Q: What does r2SCAN+rVV10 give for La$_3$SbTe$_2$ (C2/c)?
A: The EFG V$_{zz}$ (Sb) is -1.29 ×10²¹ V/m², the η of the EFG at Sb is 0.13, the Sb quadrupolar coupling magnitude is 16.9 MHz and the highest zero-field quadrupole resonance frequency of the Sb nuclei is 5.06 MHz.

Task: estimate the r2SCAN+rVV10 result for lithium yttrium iodide (C2).
Answer: EFG V$_{zz}$ (Y) -0.74 ×10²¹ V/m² and η of the EFG at Y 0.42

Task: estimate the r2SCAN result for CaFeCoGe2 (I-4m2).
Answer: EFG V$_{zz}$ (Ca) -1.32 ×10²¹ V/m², η of the EFG at Ca 0.00, Ca quadrupolar coupling magnitude 1.31 MHz, highest zero-field quadrupole resonance frequency of the Ca nuclei 0.280 MHz, EFG V$_{zz}$ (Fe) -2.54 ×10²¹ V/m² and η of the EFG at Fe 0.00

Task: estimate the r2SCAN+rVV10 result for CH5NTeZn (Pbca).
Answer: EFG V$_{zz}$ (N) -6.22 ×10²¹ V/m², η of the EFG at N 0.39, N quadrupolar coupling magnitude 3.07 MHz, highest zero-field quadrupole resonance frequency of the N nuclei 2.61 MHz, EFG V$_{zz}$ (Zn) 0.94 ×10²¹ V/m² and η of the EFG at Zn 0.54

Q: What does r2SCAN give for Ga$_2$In$_2$Au (P4/mbm)?
A: The EFG V$_{zz}$ (In) is 6.92 ×10²¹ V/m², the η of the EFG at In is 0.31, the In quadrupolar coupling magnitude is 129 MHz, the highest zero-field quadrupole resonance frequency of the In nuclei is 21.3 MHz, the EFG V$_{zz}$ (Ga) is 7.33 ×10²¹ V/m² and the η of the EFG at Ga is 0.23.

Task: estimate the r2SCAN result for Sn$_2$Ir$_2$Ba (I4/mmm).
Answer: EFG V$_{zz}$ (Ba) 13.5 ×10²¹ V/m², η of the EFG at Ba 0.00, Ba quadrupolar coupling magnitude 77.1 MHz, highest zero-field quadrupole resonance frequency of the Ba nuclei 38.5 MHz, EFG V$_{zz}$ (Sn) -5.03 ×10²¹ V/m² and η of the EFG at Sn 0.00

Q: What does r2SCAN+U give for Li$_2$Mg$_2$MnFeP$_4$O$_{16}$ (P1)?
A: The EFG V$_{zz}$ (Mn) is 5.40 ×10²¹ V/m², the η of the EFG at Mn is 0.19, the Mn quadrupolar coupling magnitude is 43.1 MHz, the highest zero-field quadrupole resonance frequency of the Mn nuclei is 12.8 MHz, the EFG V$_{zz}$ (Fe) is 5.99 ×10²¹ V/m² and the η of the EFG at Fe is 0.17.

Task: estimate the r2SCAN+rVV10 result for V$_2$CrSe$_6$ (C2/m).
Answer: EFG V$_{zz}$ (Cr) 3.22 ×10²¹ V/m², η of the EFG at Cr 0.96, Cr quadrupolar coupling magnitude 11.7 MHz, highest zero-field quadrupole resonance frequency of the Cr nuclei 6.68 MHz, EFG V$_{zz}$ (V) -3.69 ×10²¹ V/m² and η of the EFG at V 0.68